Relaxed structures from a DFT study of these cases:
- interstitial F in TaB2 (P6/mmm)
- a neutral B vacancy in TaB2 (P6/mmm)
- F trapped at a vacancy of B in TaB2 (P6/mmm)
- a neutral Ta vacancy in TaB2 (P6/mmm)
- F trapped at a vacancy of Ta in TaB2 (P6/mmm)
- F migration by the interstitial mechanism in TaB2 (P6/mmm)

They can include metastable forms, forms that only their symmetry keeps from distorting, and reference structures, such as a clean host or a free molecule. Many lattices were held, and may come from another functional. Learned potentials proposed many of the starting structures, and made any amorphous part.

A supercell (128 B, 1 F and 64 Ta atoms), relaxed in r2SCAN:
193
Lattice="6.1875 -10.7171 0 -6.1875 -10.7171 0 0 0 -13.2325" pbc="T T T"
Ta -1.527 -18.764 -13.223
Ta -3.092 -16.076 -13.218
Ta -4.641 -13.372 -13.229
Ta -1.567 -8.046 -13.223
Ta -0.003 -5.359 -13.218
F -4.642 -9.809 -12.774
B 0.011 -17.88 -11.571
B -1.541 -16.976 -11.572
B 1.547 -16.98 -11.568
B -1.541 -15.181 -11.579
B 1.546 -15.181 -11.581
B -3.094 -14.285 -11.574
B -0.001 -14.29 -11.587
B 3.094 -14.29 -11.587
B -3.101 -12.486 -11.567
B -0.002 -12.498 -11.579
B 3.095 -12.498 -11.579
B -1.553 -11.604 -11.573
B 1.546 -11.605 -11.591
B 4.646 -11.604 -11.572
B -1.564 -9.826 -11.572
B 1.546 -9.829 -11.583
B 4.657 -9.826 -11.572
B -0.004 -8.935 -11.572
B 3.097 -8.935 -11.572
B -3.106 -7.162 -11.571
B -0.008 -7.152 -11.577
B 3.101 -7.152 -11.577
B -1.553 -6.258 -11.572
B 1.546 -6.257 -11.58
B -1.553 -4.463 -11.579
B 1.546 -4.454 -11.577
B -0.001 -3.568 -11.574
B 0.006 -1.769 -11.566
B -0.058 -19.617 -11.38
B -4.641 -11.675 -11.393
B -3.038 -8.9 -11.381
B -4.641 -9.821 -11.192
Ta 0.002 -16.071 -9.925
Ta 3.091 -16.071 -9.925
Ta -1.543 -13.396 -9.925
Ta 1.546 -13.395 -9.929
Ta 4.636 -13.397 -9.925
Ta 0.001 -10.723 -9.92
Ta 3.091 -10.723 -9.919
Ta -1.532 -8.024 -9.881
Ta 1.547 -8.031 -9.919
Ta 4.624 -8.024 -9.881
Ta 0.006 -5.361 -9.933
Ta 3.087 -5.361 -9.933
Ta 1.546 -2.697 -9.876
Ta 1.547 -18.723 -9.816
Ta -3.069 -10.735 -9.819
Ta 6.162 -10.736 -9.819
B -0.012 -17.843 -8.256
B -1.558 -16.96 -8.263
B -1.551 -15.182 -8.267
B 1.546 -15.173 -8.273
B -3.091 -14.305 -8.265
B 0.002 -14.291 -8.268
B 3.091 -14.291 -8.268
B -3.086 -12.521 -8.252
B 0.005 -12.507 -8.272
B 3.088 -12.507 -8.272
B 1.546 -11.615 -8.269
B -1.531 -9.821 -8.256
B 1.546 -9.822 -8.271
B 4.624 -9.821 -8.256
B 0.01 -8.927 -8.264
B 3.083 -8.927 -8.264
B -3.082 -7.126 -8.256
B 1.546 -6.251 -8.266
B -1.537 -6.243 -8.263
B -1.544 -4.465 -8.267
B -0.004 -3.588 -8.265
B -0.008 -1.804 -8.252
B -0.01 -19.641 -8.238
B 1.546 -16.948 -8.241
B -4.641 -11.624 -8.241
B -1.531 -11.623 -8.245
B 4.623 -11.623 -8.245
B -4.641 -9.824 -8.217
B -3.084 -8.924 -8.238
B 0.013 -7.134 -8.248
B 3.08 -7.134 -8.248
B 1.546 -4.481 -8.245
Ta 1.546 -18.748 -6.632
Ta -0.001 -16.072 -6.605
Ta 3.094 -16.072 -6.605
Ta -1.547 -13.399 -6.606
Ta 1.546 -13.395 -6.615
Ta -3.091 -10.717 -6.627
Ta 0.001 -10.721 -6.619
Ta 3.092 -10.721 -6.619
Ta 6.184 -10.717 -6.627
Ta -1.543 -8.035 -6.613
Ta 1.546 -8.03 -6.609
Ta 4.636 -8.035 -6.613
Ta 0.004 -5.361 -6.599
Ta 3.088 -5.361 -6.599
Ta -1.548 -2.682 -6.606
Ta 1.546 -2.688 -6.612
B 0 -19.65 -4.968
B 0 -17.863 -4.974
B -1.549 -16.973 -4.966
B 1.546 -16.971 -4.983
B -1.552 -15.183 -4.97
B 1.546 -15.181 -4.973
B -3.096 -14.29 -4.966
B 0 -14.289 -4.974
B 3.093 -14.289 -4.974
B -3.095 -12.499 -4.977
B 0.001 -12.5 -4.975
B 3.092 -12.5 -4.975
B -4.641 -11.608 -4.967
B -1.546 -11.61 -4.98
B 1.546 -11.607 -4.976
B 4.638 -11.609 -4.98
B -4.641 -9.822 -4.979
B -1.547 -9.823 -4.975
B 1.546 -9.817 -4.971
B 4.64 -9.823 -4.975
B -3.095 -8.933 -4.968
B 0 -8.93 -4.965
B 3.092 -8.93 -4.965
B -3.095 -7.146 -4.974
B 0.001 -7.147 -4.96
B 3.092 -7.147 -4.96
B -1.546 -6.256 -4.966
B 1.546 -6.256 -4.958
B -1.543 -4.466 -4.97
B 1.546 -4.466 -4.957
B 0.001 -3.573 -4.966
B 0 -1.782 -4.977
Ta 1.547 -18.73 -3.328
Ta -0.003 -16.064 -3.343
Ta 3.096 -16.064 -3.343
Ta -1.543 -13.402 -3.345
Ta 1.546 -13.395 -3.349
Ta -3.079 -10.729 -3.333
Ta 0.007 -10.719 -3.336
Ta 3.085 -10.719 -3.336
Ta 6.172 -10.729 -3.333
Ta -1.539 -8.03 -3.316
Ta 1.546 -8.03 -3.314
Ta 4.631 -8.03 -3.316
Ta 0.005 -5.363 -3.326
Ta 3.088 -5.363 -3.326
Ta -1.551 -2.685 -3.346
Ta 1.546 -2.694 -3.314
B -4.641 -9.822 -1.801
B -0.01 -17.837 -1.704
B -1.551 -16.965 -1.664
B 1.546 -16.912 -1.736
B -1.546 -15.18 -1.665
B 1.546 -15.155 -1.679
B -3.093 -14.299 -1.665
B -0.001 -14.289 -1.674
B 3.094 -14.288 -1.674
B -3.082 -12.524 -1.701
B 0.018 -12.515 -1.682
B 3.075 -12.515 -1.683
B -1.505 -11.637 -1.728
B 1.546 -11.614 -1.673
B 4.598 -11.637 -1.729
B -1.526 -9.825 -1.7
B 1.546 -9.827 -1.666
B 4.619 -9.825 -1.7
B 0.004 -8.928 -1.662
B 3.089 -8.928 -1.663
B -3.085 -7.12 -1.704
B -0.001 -7.142 -1.651
B 3.093 -7.142 -1.651
B -1.544 -6.247 -1.664
B -1.549 -4.463 -1.665
B -0.002 -3.582 -1.665
B -0.013 -1.807 -1.701
B 0.007 -19.651 -1.647
B -4.641 -11.603 -1.649
B -3.101 -8.934 -1.647
B 1.546 -6.251 -1.649
B 1.546 -4.467 -1.647
Ta 1.547 -18.5 -0.163
Ta -2.885 -10.848 -0.152
Ta 5.977 -10.849 -0.153
Ta 0.003 -16.072 -0.009
Ta 3.091 -16.071 -0.009
Ta -1.542 -13.4 -0.008
Ta 1.546 -13.394 -0.004
Ta 4.635 -13.399 -0.008
Ta 0.002 -10.722 -0.022
Ta 3.091 -10.722 -0.022
Ta 1.547 -8.04 0.001

A supercell (127 B, 1 F and 64 Ta atoms), relaxed in r2SCAN:
192
Lattice="6.1875 -10.7171 0 -6.1875 -10.7171 0 0 0 -13.2325" pbc="T T T"
Ta -1.549 -18.748 -13.228
Ta 1.549 -18.748 -13.228
Ta -1.54 -13.399 -13.228
Ta 1.54 -13.399 -13.227
Ta -3.057 -10.693 -13.171
Ta 0 -10.713 -13.222
Ta 3.056 -10.693 -13.171
Ta -1.54 -8.042 -13.218
Ta 1.539 -8.043 -13.217
Ta -3.096 -5.363 -13.226
Ta 0 -5.404 -13.183
Ta 3.095 -5.363 -13.226
B 0 -19.66 -11.591
B 0 -17.858 -11.581
B -1.54 -16.967 -11.58
B 1.54 -16.967 -11.58
B -1.545 -15.184 -11.582
B 1.545 -15.184 -11.582
B -3.106 -14.285 -11.593
B 0 -14.297 -11.578
B 3.105 -14.285 -11.593
B -3.092 -12.498 -11.578
B 0 -12.503 -11.573
B 3.091 -12.498 -11.578
B -4.639 -11.608 -11.577
B -1.536 -11.609 -11.563
B 1.535 -11.609 -11.563
B 4.638 -11.608 -11.577
B -4.636 -9.822 -11.576
B 4.636 -9.822 -11.576
B -3.089 -8.923 -11.562
B -0.001 -8.93 -11.562
B 3.088 -8.923 -11.562
B -3.093 -7.144 -11.569
B 3.093 -7.144 -11.569
B -1.551 -6.261 -11.566
B 1.55 -6.261 -11.565
B -1.543 -4.471 -11.575
B 1.542 -4.471 -11.575
B 0 -3.578 -11.582
B 0 -1.789 -11.618
B -1.533 -9.815 -11.548
B 1.532 -9.815 -11.547
B -0.001 -7.158 -11.546
Ta -1.547 -18.753 -9.927
Ta 1.546 -18.753 -9.927
Ta -3.093 -16.071 -9.931
Ta 0 -16.074 -9.887
Ta 3.093 -16.071 -9.931
Ta -1.548 -13.399 -9.934
Ta 1.548 -13.399 -9.934
Ta -3.092 -10.717 -9.939
Ta 0 -10.71 -9.899
Ta 3.091 -10.717 -9.939
Ta -1.545 -8.038 -9.905
Ta 1.544 -8.039 -9.906
Ta 0 -5.364 -9.929
Ta -1.544 -2.676 -9.928
Ta 1.543 -2.676 -9.928
Ta 0 0.001 -9.932
B 0 -19.652 -8.284
B 0 -17.867 -8.274
B -1.552 -16.972 -8.277
B 1.551 -16.972 -8.277
B -1.551 -15.177 -8.275
B 1.55 -15.177 -8.275
B -3.093 -14.287 -8.282
B 0 -14.285 -8.277
B 3.093 -14.287 -8.282
B -3.094 -12.501 -8.277
B 0 -12.501 -8.276
B 3.093 -12.501 -8.277
B -4.639 -11.609 -8.272
B -1.551 -11.611 -8.267
B 1.55 -11.611 -8.267
B 4.638 -11.609 -8.272
B -4.639 -9.825 -8.277
B -1.549 -9.825 -8.26
B 1.549 -9.825 -8.26
B 4.639 -9.825 -8.277
B -3.096 -8.933 -8.268
B 0 -8.931 -8.262
B 3.095 -8.933 -8.268
B -3.093 -7.142 -8.271
B 0 -7.142 -8.259
B 3.092 -7.142 -8.271
B -1.548 -6.249 -8.268
B 1.547 -6.249 -8.268
B -1.547 -4.464 -8.279
B 1.547 -4.464 -8.279
B 0 -3.573 -8.274
B 0 -1.783 -8.286
Ta -0.001 -16.077 -6.668
Ta 0 -21.419 -6.642
Ta 1.548 -18.75 -6.621
Ta -3.092 -16.073 -6.623
Ta 3.092 -16.073 -6.623
Ta -1.546 -13.397 -6.619
Ta 1.545 -13.397 -6.619
Ta 4.635 -13.402 -6.644
Ta -3.089 -10.711 -6.604
Ta 0 -10.711 -6.619
Ta 3.088 -10.711 -6.604
Ta -1.547 -8.04 -6.618
Ta 1.546 -8.04 -6.618
Ta 4.639 -8.033 -6.622
Ta 0 -5.368 -6.62
Ta 1.551 -2.685 -6.644
B -0.001 -1.786 -5.065
B 0 -19.616 -4.994
B 0 -17.84 -4.972
B -1.542 -16.966 -4.969
B 1.541 -16.966 -4.969
B -1.533 -15.191 -4.976
B 1.532 -15.191 -4.976
B -3.074 -14.304 -4.986
B 0 -14.297 -4.966
B 3.073 -14.304 -4.986
B -3.094 -12.505 -4.977
B -0.001 -12.507 -4.964
B 3.093 -12.505 -4.977
B -1.547 -11.611 -4.96
B 1.546 -11.611 -4.96
B -4.643 -9.817 -4.98
B -1.544 -9.822 -4.96
B 1.543 -9.822 -4.96
B 4.642 -9.817 -4.98
B -3.095 -8.931 -4.96
B -0.001 -8.932 -4.96
B 3.094 -8.931 -4.96
B -3.096 -7.142 -4.963
B 0 -7.147 -4.958
B 3.096 -7.142 -4.963
B -1.547 -6.253 -4.964
B 1.546 -6.253 -4.964
B -1.549 -4.468 -4.978
B 1.548 -4.468 -4.978
B -4.661 -11.622 -4.932
B 4.66 -11.622 -4.932
B -0.001 -3.553 -4.935
Ta -0.001 -21.242 -3.373
Ta -4.488 -13.499 -3.36
Ta 4.487 -13.498 -3.36
Ta 0 -16.076 -3.279
Ta -1.551 -13.396 -3.317
Ta 1.549 -13.396 -3.317
Ta -3.101 -10.719 -3.305
Ta 0 -10.72 -3.303
Ta 3.1 -10.719 -3.305
Ta -4.642 -8.041 -3.305
Ta -1.548 -8.04 -3.303
Ta 1.547 -8.04 -3.303
Ta 4.642 -8.041 -3.305
Ta -3.093 -5.362 -3.313
Ta 0 -5.354 -3.304
Ta 3.092 -5.362 -3.314
F 0 -1.773 -2.667
B -1.553 -16.971 -1.659
B 1.553 -16.971 -1.659
B 0 -14.282 -1.663
B 0 -12.506 -1.652
B 0 -19.643 -1.638
B 0 -17.863 -1.648
B -1.55 -15.18 -1.649
B 1.549 -15.18 -1.649
B -3.09 -14.292 -1.641
B 3.09 -14.292 -1.642
B -3.087 -12.492 -1.639
B 3.087 -12.492 -1.639
B -1.535 -11.61 -1.643
B 1.534 -11.61 -1.643
B -4.629 -9.829 -1.637
B -1.551 -9.826 -1.647
B 1.55 -9.826 -1.647
B 4.628 -9.829 -1.637
B -3.088 -8.924 -1.642
B 0 -8.936 -1.649
B 3.087 -8.924 -1.642
B -3.096 -7.146 -1.649
B 0 -7.145 -1.648
B 3.096 -7.146 -1.649
B -1.553 -6.268 -1.644
B 1.553 -6.268 -1.644
B -1.542 -4.48 -1.635
B 1.542 -4.48 -1.635
B -4.503 -11.533 -1.488
B 4.503 -11.533 -1.489
B -0.001 -3.731 -1.506
Ta 0 -16.073 -0.027
Ta -1.546 -2.68 -0.003
Ta 1.545 -2.68 -0.004
Ta 0 -0.005 -0.002

A supercell (127 B, 1 F and 64 Ta atoms), relaxed in r2SCAN:
192
Lattice="6.1875 -10.7171 0 -6.1875 -10.7171 0 0 0 -13.2325" pbc="T T T"
Ta -1.539 -13.398 -13.227
Ta 1.546 -13.395 -13.231
Ta 0.013 -10.715 -13.218
Ta 3.086 -10.704 -13.221
Ta -4.636 -8.031 -13.221
Ta -1.538 -8.029 -13.23
Ta 1.543 -8.039 -13.221
Ta 0.005 -5.37 -13.216
Ta 0.003 -21.386 -13.13
Ta -4.596 -13.419 -13.128
Ta -3.022 -10.669 -13.103
B -0.004 -19.642 -11.574
B -0.002 -17.851 -11.579
B -1.543 -16.968 -11.581
B 1.546 -16.959 -11.58
B -1.542 -15.188 -11.579
B 1.553 -15.179 -11.588
B -3.092 -14.296 -11.574
B 0.006 -14.296 -11.577
B 3.113 -14.281 -11.608
B -3.075 -12.494 -11.561
B 0.007 -12.506 -11.574
B 3.099 -12.498 -11.586
B -4.627 -11.601 -11.551
B -1.523 -11.609 -11.551
B 1.55 -11.609 -11.573
B 4.637 -11.609 -11.586
B -4.625 -9.808 -11.558
B -1.526 -9.81 -11.551
B 1.544 -9.818 -11.566
B 4.628 -9.813 -11.568
B 0.006 -8.925 -11.567
B 3.092 -8.924 -11.573
B -3.09 -7.132 -11.573
B 0.001 -7.149 -11.565
B 3.097 -7.142 -11.577
B -1.545 -6.25 -11.574
B 1.552 -6.26 -11.576
B -1.542 -4.465 -11.584
B 1.547 -4.482 -11.566
B -0.003 -3.578 -11.588
B 0 -1.787 -11.61
B -3.079 -8.907 -11.549
Ta 1.546 -2.679 -9.951
Ta -0.001 -21.43 -9.949
Ta -1.545 -18.755 -9.912
Ta 1.55 -18.743 -9.924
Ta 0.005 -16.071 -9.895
Ta 3.094 -16.063 -9.921
Ta -1.541 -13.399 -9.923
Ta 1.553 -13.398 -9.936
Ta -3.091 -10.714 -9.925
Ta 0.003 -10.711 -9.913
Ta 3.091 -10.716 -9.932
Ta -1.542 -8.033 -9.904
Ta 1.546 -8.039 -9.914
Ta 0 -5.364 -9.93
Ta 3.092 -5.356 -9.916
Ta -1.54 -2.676 -9.921
B 0.003 -19.663 -8.278
B 0.002 -17.867 -8.275
B -1.548 -16.97 -8.281
B 1.551 -16.968 -8.274
B -1.55 -15.175 -8.276
B 1.552 -15.176 -8.272
B -3.103 -14.279 -8.277
B 0.004 -14.286 -8.273
B 3.096 -14.284 -8.273
B -3.102 -12.502 -8.268
B 0.004 -12.503 -8.272
B 3.096 -12.501 -8.274
B -4.645 -11.613 -8.263
B -1.552 -11.612 -8.267
B 1.549 -11.613 -8.272
B 4.646 -11.609 -8.272
B -4.644 -9.831 -8.267
B -1.552 -9.828 -8.263
B 1.545 -9.827 -8.269
B 4.644 -9.834 -8.276
B -3.099 -8.936 -8.268
B -0.001 -8.932 -8.27
B 3.093 -8.936 -8.276
B -3.095 -7.14 -8.27
B -0.001 -7.144 -8.27
B 3.09 -7.146 -8.282
B -1.548 -6.248 -8.274
B 1.543 -6.248 -8.276
B -1.544 -4.46 -8.276
B 1.541 -4.455 -8.279
B 0.004 -3.567 -8.273
B 0.004 -1.782 -8.27
Ta 0.001 -16.074 -6.661
Ta 4.631 -8.03 -6.652
Ta 3.095 -5.369 -6.653
Ta 1.547 -18.745 -6.625
Ta 3.092 -16.072 -6.624
Ta -1.544 -13.399 -6.628
Ta 1.545 -13.398 -6.611
Ta 4.638 -13.398 -6.618
Ta -3.098 -10.719 -6.588
Ta -0.003 -10.717 -6.623
Ta 3.084 -10.717 -6.618
Ta 6.181 -10.712 -6.589
Ta -1.551 -8.041 -6.636
Ta 1.542 -8.043 -6.637
Ta -0.007 -5.372 -6.626
Ta 1.542 -2.688 -6.591
B -0.021 -19.608 -5.006
B -0.009 -17.843 -4.971
B -1.55 -16.97 -4.973
B 1.541 -16.963 -4.963
B -1.538 -15.197 -4.975
B 1.545 -15.184 -4.961
B -3.074 -14.328 -5.003
B -0.001 -14.298 -4.962
B -3.087 -12.512 -4.975
B -0.006 -12.508 -4.966
B 3.085 -12.5 -4.966
B -1.549 -11.614 -4.961
B 1.535 -11.609 -4.964
B 4.618 -11.613 -4.976
B -4.645 -9.809 -4.976
B -1.548 -9.822 -4.969
B 1.532 -9.822 -4.967
B 4.611 -9.796 -5.004
B -3.098 -8.928 -4.963
B -0.009 -8.936 -4.964
B 3.079 -8.921 -4.978
B -0.007 -7.16 -4.968
B -3.098 -7.144 -4.964
B 3.094 -7.144 -4.972
B -1.553 -6.266 -4.966
B 1.546 -6.274 -4.978
B -1.55 -4.48 -4.97
B 1.553 -4.51 -5.008
B -0.015 -3.595 -4.979
B 3.095 -14.291 -4.942
B -4.655 -11.619 -4.91
B -0.009 -1.793 -4.913
Ta 6.078 -10.564 -3.478
Ta 1.614 -2.859 -3.479
Ta 1.544 -18.755 -3.313
Ta -0.007 -16.078 -3.288
Ta -1.549 -13.402 -3.311
Ta 1.538 -13.395 -3.31
Ta 4.592 -13.435 -3.318
Ta -3.082 -10.707 -3.305
Ta -0.016 -10.722 -3.305
Ta 3.071 -10.714 -3.312
Ta -1.558 -8.053 -3.296
Ta 1.545 -8.044 -3.313
Ta 4.634 -8.038 -3.294
Ta -3.097 -5.369 -3.296
Ta -0.009 -5.383 -3.322
Ta 3.089 -5.368 -3.301
F 0.631 -1.424 -2.245
B -1.555 -16.972 -1.658
B 1.545 -16.974 -1.655
B -1.559 -15.176 -1.65
B 1.546 -15.18 -1.654
B -3.114 -14.273 -1.652
B -0.006 -14.284 -1.657
B 3.092 -14.287 -1.653
B -0.007 -12.504 -1.651
B 3.075 -12.496 -1.66
B 1.529 -11.607 -1.651
B 1.546 -9.828 -1.652
B 4.647 -9.848 -1.653
B 3.089 -8.93 -1.653
B -3.1 -7.151 -1.65
B -0.001 -7.146 -1.652
B 3.093 -7.146 -1.654
B -1.553 -6.269 -1.653
B 1.548 -6.26 -1.655
B -1.549 -4.484 -1.658
B 1.531 -4.449 -1.651
B 0.003 -19.671 -1.649
B 0 -17.872 -1.65
B -3.087 -12.491 -1.632
B -1.541 -11.609 -1.635
B 4.552 -11.582 -1.616
B -4.628 -9.826 -1.633
B -1.554 -9.831 -1.634
B -3.092 -8.929 -1.635
B -0.002 -8.938 -1.65
B -0.018 -3.666 -1.624
B -4.473 -11.513 -1.456
Ta 0.001 -16.071 -0.021
Ta 4.637 -8.038 -0.02
Ta -3.092 -5.359 -0.009
Ta 3.093 -5.358 -0.015
Ta -1.534 -2.673 -0.047

A supercell (128 B, 1 F and 63 Ta atoms), relaxed in r2SCAN:
192
Lattice="6.1875 -10.7171 0 -6.1875 -10.7171 0 0 0 -13.2325" pbc="T T T"
Ta 3.085 -16.081 -13.229
Ta -1.548 -13.396 -13.228
Ta 1.548 -13.396 -13.23
Ta 4.636 -13.36 -13.174
F -6.184 -10.714 -13.206
Ta -0.01 -10.721 -13.23
Ta 3.12 -10.733 -13.184
Ta -1.55 -8.038 -13.219
B 5.284 -11.237 -12.323
B 0.016 -19.616 -11.568
B 0.004 -17.852 -11.567
B -1.547 -16.967 -11.568
B 1.544 -16.966 -11.569
B -1.549 -15.182 -11.577
B 1.542 -15.188 -11.576
B -3.092 -14.29 -11.567
B -0.001 -14.291 -11.576
B 3.078 -14.289 -11.564
B -3.085 -12.503 -11.567
B -0.008 -12.505 -11.572
B -4.607 -11.61 -11.567
B -1.545 -11.61 -11.568
B 1.54 -11.619 -11.566
B -4.637 -9.82 -11.575
B -1.547 -9.826 -11.57
B 1.543 -9.827 -11.57
B 4.652 -9.804 -11.56
B -3.098 -8.933 -11.567
B 0.003 -8.933 -11.574
B 3.099 -8.941 -11.576
B -3.094 -7.145 -11.568
B 0.003 -7.143 -11.579
B 3.092 -7.147 -11.573
B 1.548 -6.251 -11.577
B -1.548 -6.249 -11.575
B -1.551 -4.467 -11.57
B 1.543 -4.463 -11.573
B -0.007 -3.561 -11.574
B 0.023 -1.787 -11.562
B 3.066 -12.519 -11.546
Ta -1.548 -18.743 -9.904
Ta -0.003 -16.08 -9.913
Ta 3.087 -16.08 -9.918
Ta -4.631 -13.403 -9.9
Ta -1.55 -13.398 -9.92
Ta 1.539 -13.402 -9.909
Ta 4.625 -13.405 -9.925
Ta -3.074 -10.717 -9.903
Ta -0.008 -10.72 -9.913
Ta 3.075 -10.722 -9.921
Ta 6.183 -10.718 -9.94
Ta -4.63 -8.022 -9.902
Ta -1.545 -8.035 -9.934
Ta 1.551 -8.033 -9.92
Ta 0.005 -5.354 -9.924
Ta 3.093 -5.36 -9.914
B -0.003 -19.649 -8.268
B 0 -17.86 -8.271
B -1.549 -16.967 -8.263
B 1.548 -16.967 -8.264
B -1.55 -15.181 -8.265
B 1.545 -15.181 -8.268
B -3.092 -14.292 -8.265
B -0.007 -14.291 -8.258
B 3.089 -14.289 -8.267
B -3.092 -12.504 -8.269
B -0.004 -12.503 -8.267
B 3.092 -12.504 -8.274
B -4.643 -11.612 -8.27
B -1.545 -11.612 -8.264
B 1.544 -11.616 -8.266
B 4.638 -11.61 -8.305
B -4.645 -9.827 -8.277
B -1.543 -9.819 -8.264
B 1.555 -9.83 -8.284
B 4.639 -9.826 -8.275
B -3.092 -8.93 -8.271
B 0.002 -8.933 -8.272
B 3.096 -8.931 -8.271
B -3.088 -7.142 -8.264
B -0.001 -7.144 -8.27
B 3.093 -7.142 -8.266
B 1.546 -6.252 -8.27
B -1.548 -6.25 -8.273
B -1.548 -4.452 -8.284
B 1.547 -4.464 -8.265
B 0 -3.569 -8.274
B -0.004 -1.786 -8.272
Ta 1.547 -18.75 -6.62
Ta 0 -16.078 -6.618
Ta -1.547 -13.398 -6.611
Ta 1.543 -13.401 -6.625
Ta -3.094 -10.719 -6.617
Ta 0.002 -10.716 -6.62
Ta 3.096 -10.717 -6.607
Ta 6.187 -10.716 -6.612
Ta -1.547 -8.037 -6.599
Ta 1.544 -8.036 -6.623
Ta 4.639 -8.036 -6.622
Ta -3.094 -5.357 -6.622
Ta 0 -5.359 -6.623
Ta 3.094 -5.358 -6.615
Ta -1.546 -2.682 -6.609
Ta 1.543 -2.684 -6.623
B 0 -19.643 -4.964
B 0 -17.858 -4.957
B -1.548 -16.968 -4.965
B 1.547 -16.967 -4.964
B -1.548 -15.182 -4.958
B 1.547 -15.181 -4.96
B -3.094 -14.292 -4.965
B 0.001 -14.29 -4.966
B 3.088 -14.293 -4.965
B -3.094 -12.503 -4.958
B 0.002 -12.502 -4.961
B 3.089 -12.506 -4.96
B -4.64 -11.611 -4.962
B -1.544 -11.612 -4.965
B 1.542 -11.615 -4.965
B 4.64 -11.611 -4.968
B -4.641 -9.822 -4.962
B -1.545 -9.822 -4.964
B 1.543 -9.821 -4.967
B 4.64 -9.82 -4.964
B -3.095 -8.931 -4.959
B 0.002 -8.931 -4.962
B 3.091 -8.926 -4.96
B -3.095 -7.14 -4.964
B 0.002 -7.141 -4.968
B 3.092 -7.143 -4.964
B -1.548 -6.25 -4.962
B 1.545 -6.255 -4.961
B -1.549 -4.467 -4.968
B 1.545 -4.467 -4.964
B 0.002 -3.576 -4.959
B 0.002 -1.788 -4.967
Ta 1.551 -18.745 -3.315
Ta 0.002 -16.078 -3.301
Ta 3.093 -16.073 -3.307
Ta -1.549 -13.393 -3.312
Ta 1.547 -13.397 -3.296
Ta -3.083 -10.716 -3.321
Ta 0 -10.719 -3.313
Ta 3.084 -10.717 -3.343
Ta 6.183 -10.719 -3.317
Ta -1.548 -8.037 -3.321
Ta 1.548 -8.038 -3.297
Ta 4.635 -8.029 -3.317
Ta 0 -5.351 -3.296
Ta 3.091 -5.359 -3.313
Ta -1.553 -2.688 -3.344
Ta 1.551 -2.687 -3.314
B 0 -17.869 -1.66
B -1.546 -16.966 -1.663
B 1.546 -16.969 -1.657
B -1.549 -15.181 -1.654
B -3.09 -14.287 -1.664
B -0.004 -14.289 -1.652
B 3.096 -14.282 -1.65
B -3.1 -12.498 -1.66
B 0 -12.501 -1.654
B 3.104 -12.496 -1.652
B -1.548 -11.608 -1.657
B 4.64 -11.609 -1.666
B -1.547 -9.822 -1.657
B 4.64 -9.828 -1.653
B -3.098 -8.934 -1.659
B -0.001 -8.932 -1.653
B 3.1 -8.937 -1.657
B -3.09 -7.145 -1.659
B -0.004 -7.144 -1.65
B 3.091 -7.146 -1.661
B -1.549 -6.251 -1.65
B 1.546 -6.251 -1.652
B 1.544 -4.464 -1.659
B -0.003 -3.563 -1.654
B -0.003 -1.784 -1.653
B -0.003 -19.662 -1.641
B 1.549 -15.18 -1.65
B -4.654 -11.606 -1.643
B 1.553 -11.608 -1.648
B -4.649 -9.83 -1.648
B 1.557 -9.83 -1.645
B -1.546 -4.451 -1.645
Ta -1.547 -18.739 -0.008
Ta -0.003 -16.078 -0.006
Ta -4.624 -13.401 -0.006
Ta -3.101 -10.719 0.001
Ta -4.643 -8.043 -0.004
Ta 1.55 -8.036 -0.006
Ta 0.001 -5.355 -0.001
Ta 3.093 -5.358 -0.003
